Computed values

O-vacancy defect near the interface of an amorphous La2O3 film on amorphous SiO2 (a-La2O3 side of interface 1, d = 2.4 Å) was studied in r2SCAN (remark: one site in one model; the glass itself may hold the carrier; the same calculation in HSE06 missed its lab check), where its defect level (+1/0) above E_V of a-La2O3 equals 3.18 eV.